First-principles data

According to PBEsol on HSE06 geometries, a defect pair of a Ti-on-Zr substitution and an O vacancy defect in monoclinic ZrO2 [P21/c, no. 14] (charge -1, spin 1/2, on the O site with 3 Zr at a mean 2.09 Å, about C1 symmetry, nucleus: Zr with 6 O at 2.04 to 2.29 Å, 3.36 Å from the atom with the most spin) (remark: not checked against measurements; the sign means little, as η is near 1) has a CQ(⁹¹Zr) of 31.1 MHz. At the r2SCAN on HSE06 geometries level, a defect pair of a La-on-Hf substitution and a Si-on-Hf substitution in HfZrO4 [Pc, no. 7] (polar orthorhombic phase, Hf and Zr in alternate (001) planes, charge 0, spin 1/2, about C1 symmetry, nucleus: Zr with 7 O at 2.06 to 2.33 Å, 2.17 Å from the atom with the most spin) (remark: a lower, rearranged state exists) shows a CQ(⁹¹Zr) of 33.4 MHz and a Voronoi spin population of the atom of 0.002 electrons. According to HSE06, a defect pair of a P-on-Si substitution and a Zr vacancy defect in zircon (ZrSiO4) (charge 0, spin 1/2, about C1 symmetry, nucleus: Zr with 8 O at 1.97 to 2.38 Å, 2.38 Å from the atom with the most spin) (remark: this charge is never the stable one) has a CQ(⁹¹Zr) of -49.1 MHz, a quadrupole asymmetry parameter of 0.73, a Voronoi spin population of the atom of -0.009 electrons, a s-orbital spin population in the atom's PAW sphere of -0.002 electrons, a p-orbital spin population in the atom's PAW sphere of -0.001 electrons and a d-orbital spin population in the atom's PAW sphere of -0.006 electrons. According to PBEsol on HSE06 geometries, a defect pair of a Si-on-Hf substitution and a Zr-on-Hf substitution in ferroelectric orthorhombic HfO2 (charge +1, spin 1/2, about C1 symmetry, nucleus: Zr with 7 O at 2.00 to 2.71 Å, part of the defect, 2.71 Å from the atom with the most spin) (remark: the electron may be partly the host's own) has a CQ(⁹¹Zr) of -46.2 MHz and a Voronoi spin population of the atom of -0.002 electrons. At the PBEsol on HSE06 geometries level, a defect pair of an Y-on-Al substitution and a Zr-on-Al substitution in w-AlN (charge 0, spin 1/2, about Cs symmetry, nucleus: Zr with 5 N at 2.05 to 2.72 Å, part of the defect and with the most spin) (remark: not checked against measurements; the sign means little, as η is near 1) shows a CQ(⁹¹Zr) of 12.4 MHz. According to PBEsol on HSE06 geometries, As on Si's site next to Zr on Si's site in α-quartz SiO2 [P3221] (charge 0, spin 1/2, about C1 symmetry, nucleus: Zr with 5 O at 1.92 to 2.84 Å, part of the defect, 3.25 Å from the atom with the most spin) (remark: this charge is never the stable one) has a CQ(⁹¹Zr) of 42.4 MHz and a Voronoi spin population of the atom of 0.001 electrons.